Simulation summary

| formula | symmetry | system | functional | remark | result |
|---|---|---|---|---|---|
| clean Si(111) surface in its 2×2 reconstruction with adatoms | - | band of the Si-B stretch of BH2 bonded to Si (one mode per cell) at the reacting site after the step BH3(g) → BH2* + H* (at an adatom and the nearest rest atom (bare Si and bare Si)), 1.5 nm² surface cell | r2SCAN+rVV10 | the product may have lower forms | mean length of the stretching bonds 1.977 Å; Cartesian force constant between the bond's two atoms (along the bond) 12.0 eV/Å² |
| adsorbed CH2C(O)CHC(CH)O on Rh(100) | - | - | optB88-vdW//rev-vdW-DF2 | the same calculation in rev-vdW-DF2 missed its lab check | formation energy (against CH4(g), H2O(g) and H2(g)) 4.62 eV |
| α-cristobalite SiO2(101) with 4.9 F per nm², then modified (O replaced by 2 F: 3.7 per nm²) | - | recoil ejection of SiF3 from the surface, 1.63 nm² cell, 0 K, initial velocity along the outward normal given to the whole SiF3 unit, which is anchored by 1 Si-O bond and whose Si sits 1.02 Å below the top atom | r2SCAN | on a coarse k-mesh that may miss the band edges | calculated band gap of the slab (before the kick) 7.14 eV |
| reaction ZrCp2Cl2* + H* → ZrCp2Cl* + HCl* on Si-terminated ZrSi2(021) (axes c < a < b) | - | - | optB88-vdW//rev-vdW-DF2 | the same calculation in rev-vdW-DF2 missed its lab check; a lower path, on which other bonds change too, may exist; the barrier may be far too high, as the path may not begin at the reactant's lowest pose | activation barrier from the separately adsorbed reactants 1.94 eV |
| self-trapped holes (a peroxide at charge +2) in amorphous Ga-Zn oxide (Ga:Zn = 1:2) | - | average for sites at the top of the valence band, Fermi energy at the bottom of the conduction band, relative to the film without the defect | HSE06 (relaxed in HSE06) | a learned potential made the glass; not checked against measurements, and a related check on crystals missed | formation energy (charge +2) 4.33 eV; formation energy (charge +1) 2.41 eV |
| O vacancy near the interface of amorphous SiO2 on monolayer MoS2 | - | a-SiO2 side, 3.2 Å from interface 2, site with 2 Si nearest neighbors | HSE06+D3(BJ) | one site in one model; this method missed its lab check | isotropic Si-29 hyperfine coupling of the atom with the most spin (charge state +1) -339.1 MHz |
| bare Ag(111) | - | reaction AlMe3 → AlMe2* + Me* (dissociative adsorption), 1.15 nm² cell | transition-state theory on r2SCAN+rVV10 | this method missed its lab check on barriers | log10 of the rate of crossing the barrier in s⁻¹ (from the gas at 1 Torr, per free site, 100 °C) 1.3; log10 of the rate of crossing the barrier in s⁻¹ (from the gas at 1 Torr, per free site, 200 °C) 1.3; log10 of the rate of crossing the barrier in s⁻¹ (from the gas at 1 Torr, per free site, 300 °C) 1.3; log10 of the rate of crossing the barrier in s⁻¹ (from the gas at 1 Torr, per free site, 400 °C) 1.3; log10 of the rate constant of crossing the barrier in s⁻¹ (from the adsorbed state, 100 °C) 1.8; log10 of the rate constant of crossing the barrier in s⁻¹ (from the adsorbed state, 200 °C) 4.3 |
| bare (110)-oriented Mo | - | band of the skeletal bend at N bonded to two C and two Mo (mixed with the rock of CH3 bonded to N; symmetric Mo-N stretch of N bonded to two C and two Mo; one mode per cell) at the reacting site before the step NMe2* → NMe* + CH3* (earlier: NMe2 is adsorbed alone), 1.1 nm² surface cell | r2SCAN+rVV10 | - | share of the named motion in the band 49 % |
| the reaction Al(CH3CH(CH2)CH3)2* + CuCl* → Al(CH3CH(CH2)CH3)2Cl* + Cu* on Al/Cu-terminated θ-CuAl2(101) | - | - | optB88-vdW//rev-vdW-DF2 | this method puts whole depositions too far uphill | reaction energy (each species adsorbed separately) -0.21 eV |
| the reaction Mo((CH3)3CN)2(N(CH3)2)2* → Mo((CH3)3CN)(N(CH3)2)2* + (CH3)3CN* on Si-terminated tetragonal MoSi2(112) precovered with 4.8 CH3 per nm² | - | 1.65 nm² cell | optB88-vdW//rev-vdW-DF2 | the same calculation in rev-vdW-DF2 missed its lab check on clean surfaces' barriers; the surface itself rearranges; the layer rearranges into a higher form than its reference, and a lower one may exist; getting through the layer probably has a higher barrier; no saddle, and the path may rise further | energy of the proposed path's top above the adsorbed reactant 3.24 eV; energy of the proposed path's top relative to the gas-phase reactant 2.38 eV |
| gaseous Si(NMe2)2 | - | name: bis(dimethylamido)silicon | binary-encounter-Bethe (BEB) theory on G0W0 levels//ωB97X-D3(BJ) | not checked against measurements | electron-impact ionization rate coefficient (Maxwellian electrons, kT = 2 eV) 9.4e-16 m³/s; electron-impact ionization rate coefficient (Maxwellian electrons, kT = 3 eV) 6e-15 m³/s; electron-impact ionization rate coefficient (Maxwellian electrons, kT = 5 eV) 3.3e-14 m³/s; electron-impact ionization rate coefficient (Maxwellian electrons, kT = 10 eV) 1.5e-13 m³/s |
| hydroxylated (-111) face of monoclinic-phase ZrO2 bearing 4.5 bridging OH groups per square nanometer | - | C atom (bonded to H and 2 C, and to Zr of the surface) of intact adsorbed MgCp2, at a coverage of 0.75/nm² | PBEsol ΔSCF on r2SCAN+rVV10 geometries | its lab check passed, but had no case like this; partly dissociated, with a bond stretched by over 18%; a bond of the surface opens | core-level C 1s binding energy (from the vacuum level of the adsorbate-free surface, calibrated to one measured line) 288.14 eV |
| rutile SnO2 | P42/mnm | vacancy of O, net spin 1 μB at charge +1 and 0 μB at charge 0 | r2SCAN | this method missed its lab check | transition level above valence band (+1/0) 1.53 eV; transition level below conduction band (+1/0) 0.25 eV |
| polar orthorhombic (Pca21) Hf0.5Zr0.5O2 with uncompensated vacancies on 1.56% of the O sites | - | (111) film at 0% biaxial strain, one quasi-random Hf16Zr16O63 cell, uniform polarization reversal with oxygen crossing the cation planes, through Pbcm | LDA | not checked against measurements | switching barrier 142.4 meV per formula unit; energy of the reversed state relative to the start, with the dopants left in place 0.0 meV per formula unit; spontaneous polarization (half the charge switched along c) 65.7 μC/cm² |
| amorphous Al2SiO5 | - | one Kr atom, at one cell's bottleneck, in a ring of 5 Al, 1 Si and 6 O atoms, centred 1.09 Å from the nearest atom of the undisturbed glass, closest contact Kr to Al 2.42 Å | r2SCAN on r2SCAN+rVV10 geometries | not checked against measurements; a learned potential made the glass; bonds of the glass change | barrier to permeation (highest point of the easiest path through the glass, relative to the free gas) 5.68 eV |
| a Ge dangling bond (backed by two Si and one Ge) with added Cl near the interface of SiO2 on relaxed Si0.5Ge0.5(001) | - | 0.9 Å into the Si0.5Ge0.5 from interface 1 | HSE06 | one site in one model; the site was built around H, so may be tight; a lower structure may be missing; not checked against measurements | binding energy (positive if bound) relative to a free Cl atom (charge 0 before and after) 3.34 eV; binding energy (positive if bound) relative to a free Cl atom (Fermi level at the VBM of Si0.5Ge0.5) 3.34 eV; binding energy (positive if bound) relative to a free Cl atom (Fermi level at mid-gap of Si0.5Ge0.5) 3.18 eV; binding energy (positive if bound) relative to a free Cl atom (Fermi level at the CBM of Si0.5Ge0.5) 2.72 eV |
| VAl3 | No. 139 | chemical (antisite) disorder, D022 structure, Bragg-Williams order parameter 0.75 (1 = perfect order, 0 = random), initialized ferromagnetically | PBEsol | - | rough share of the projected density of states at the Fermi level (on Al) 10 %; rough share of the projected density of states at the Fermi level (on V) 90 % |
| wurtzite AlN | - | point defect Ag_Al, M_tot = 2 μ_B at q = 0, M_tot = 1 μ_B at q = -1 | HISS | such values missed their lab check | relaxation energy (charge 0, from the geometry of charge -1) 0.55 eV; Huang Rhys factor (charge 0, from the geometry of charge -1) 8.6; effective phonon energy (charge 0, along the 0/-1 configuration coordinate) 51 meV; relaxation energy (charge -1, from the geometry of charge 0) 0.58 eV; Huang Rhys factor (charge -1, from the geometry of charge 0) 8.7; effective phonon energy (charge -1, along the 0/-1 configuration coordinate) 54 meV |
| SrF2(111) | - | reaction Sr(NMe2)* + F* → Sr vacancy + SrF(NMe2)(g) at a top Sr atom (originally bonded to 7 F), 1.29 nm² cell | ωB97M-V//r2SCAN+rVV10 | not checked against measurements | desorption energy of the etch product 6.36 eV |
| aqueous Ge(SiH3)2(OH)-SiH3 + NH2O⁻ reaction (Ge–Si cleavage, SiGe cluster model) | - | associative pathway, 3 additional explicit waters, etchant concentration 1 mol/L | ωB97M-V/SMD//B3LYP-D4 | this method missed its lab check; ωB97M-V's barriers for Ge and SiGe are far above those from measured etch rates | gas-phase electronic part of the Gibbs energy barrier at 25 °C -22.1 kJ/mol; continuum solvation part of the Gibbs energy barrier at 25 °C 59.5 kJ/mol; zero-point part of the Gibbs energy barrier at 25 °C -5.2 kJ/mol; thermal enthalpy part of the Gibbs energy barrier at 25 °C 1.0 kJ/mol; entropic (-TΔS) part of the Gibbs energy barrier at 25 °C 51.8 kJ/mol |
| clean c-TaN(100) with a distorted structure | - | B atom (bonded to 3 F, and to N of the surface) of intact adsorbed BF3, at a coverage of 0.65/nm² | r2SCAN+rVV10 | the thin slab distorts; the surface is metastable, as it has a lower form | shortest bond length B-F 1.34 Å; longest bond length B-F 1.49 Å; bond length B-N (to the surface) 1.50 Å; height above the adsorbate-free surface's top heavy atom 1.6 Å |
| the aqueous oxidation of the Si-H bond of SiH2(SiH3)-H (a cluster model of silicon) by peracetic acid with HF | - | 3 further explicit waters, etchant at 1 mol/L, its parts already together, an alternative to the lowest path found, multistep oxidation | ωB97M-V/SMD//B3LYP-D4 | this method missed its lab check | Gibbs energy barrier at 25 °C (largest rise from the reactants or any minimum reached first) 141.7 kJ/mol |
| amorphous In-Ga oxide (In:Ga = 1:5) | - | O atom (of a hydroxyl; neighbours Ga at 2.00 Å (which has 5 O), In at 2.17 Å (6 O), In at 2.43 Å (5 O); H at 0.981 Å; 0.98 Å from the defect) at an O vacancy holding two H (charge +2; as one H on metal and a hydroxyl; the missing O was bonded to 3 Ga; nearest metals Ga at 1.9 Å, Ga at 2.2 Å, Ga at 2.3 Å, In at 3.5 Å and Ga at 3.7 Å) | HSE06 on r2SCAN geometries | such values missed their lab check; a learned potential made the glass | quadrupole coupling C_Q of ¹⁷O 5.28 MHz; field-gradient asymmetry η 0.71 |
| free-standing (-111) slab of monoclinic (P21/c) ZrO2 with 6 cation layers | - | 1 substitutional Ba (surface-layer Zr site) and 1 V_O per 44 Å² supercell, clean slab | r2SCAN+rVV10 | not checked against measurements | mean effective coordination number of Ba 5.0; mean bond length of Ba 2.583 Å; mean Bader charge of Ba 1.61 e; shortest distance from Ba to O vacancy 1.78 Å; mean change in the bond vectors far from the dopants 0.00 Å |
| pre-reaction complex of the gas-phase protolysis GaF2I + HI → GaFI2 + HF | - | multiplicity: singlet | ωB97X-D3(BJ) | - | H-F distance (bond that the reaction forms) 2.79 Å; H-F Mayer bond order (bond that the reaction forms) 0.00 |
| coherent, periodic (001) multilayer of perovskite-phase SrTiO3 and SrHfO3 | - | 2:2 cation layers per repeat, no external stress | r2SCAN+rVV10 | not checked against measurements | energy relative to 0.5 perovskite SrTiO3 + 0.5 perovskite SrHfO3 53.0 meV per formula unit |
| a-Ga-Zn-O (cation ratio Ga:Zn = 5:1) | - | O atom (neighbours Ga at 1.84 Å (which has 4 O), Ga at 1.89 Å (4 O), Ga at 1.92 Å (4 O); 2.33 Å from the defect) at an O vacancy (charge +2; the missing O was bonded to 3 Ga; nearest metals Ga at 1.9 Å, Ga at 2.2 Å, Ga at 2.3 Å, Ga at 3.0 Å and Ga at 3.5 Å) | HSE06 ΔSCF on r2SCAN geometries | not checked against measurements; a learned potential made the glass; without the cell's charged background, about 0.2 eV higher per unit of positive charge | core-level O 1s binding-energy shift (relative to its element's mean in the defect-free film) 0.89 eV |
| antipolar orthorhombic (Pbca) HfO2 with Gd on 6.25% of the cation sites and compensating vacancies on 1.56% of the O sites | - | clamped to the polar phase's (111) plane at -1% biaxial strain, in its own lowest orientation, one quasi-random Hf30Gd2O63 cell | r2SCAN+rVV10 | - | mean Bader charge of Gd 2.21 e; mean Bader charge of Hf 2.72 e; mean Bader charge of O -1.37 e |
| B4 ZnO | - | point defect P_O, M_tot = 0 μ_B at q = +1, M_tot = 1 μ_B at q = 0 | DD-r2SCAN + one-dimensional multiphonon theory with HSE06 coupling | one charge is never the lowest (negative U); a lower electronic state was found; one vibration describes it poorly; from an extrapolated curve; other routes probably dominate; such values missed their lab check badly, and real capture can be far faster | direct multiphonon capture cross-section at 300 K (electron capture at charge +1) 1.6e-20 cm² |
| (001)-oriented monoclinic HfO2 on amorphous SiO2 | - | Si atom (bonded to 3 O at 1.62 to 1.64 Å and 1 Si at 2.42 Å; 1.4 Å from the defect's centre; 6.1 Å into the amorphous SiO2 from the interface) at an O vacancy (charge 0; 6.2 Å into the amorphous SiO2 from the interface) in a stack | PBEsol ΔSCF on HSE06 geometries | atoms' shifts narrowly missed their lab check; one small model of the interface; the frozen core made Si's shifts 12% too large in test molecules | core-level Si 2p binding-energy shift (relative to the mean line inside the amorphous SiO2 without the defect) -0.75 eV; initial-state part of the Si 2p shift (relative to the mean line inside the amorphous SiO2 without the defect) -0.25 eV; final-state (screening) part of the Si 2p shift (relative to the mean line inside the amorphous SiO2 without the defect) -0.50 eV |
| Pd_6 on F-terminated TiN(111), F filling every site of the next N layer | - | most stable configuration found, no reaction with the surface | r2SCAN+rVV10 | this method missed its lab check; rests on an intact structure that is metastable against reacting with the surface; this method wrongly makes the bulk metal magnetic; an idealized termination | energy per atom relative to the bulk metal 2.10 eV |
| F loss from MoF6* to give MoF5* and F* on the Si-terminated (110) facet of Mo3Si already carrying 17.7 Mo adatoms per nm² | - | supercell area of 1.35 nm² | harmonic transition-state theory on rev-vdW-DF2 | this method missed its lab check on clean surfaces' barriers; it may split as it lands; no saddle, as the path falls straight to the products; may be too fast, as any rise to the separated fragments isn't counted | log10 of the forward rate constant in s⁻¹ (200 °C) 12.4; log10 of the forward rate constant in s⁻¹ (300 °C) 12.4; log10 of the forward rate constant in s⁻¹ (400 °C) 12.4 |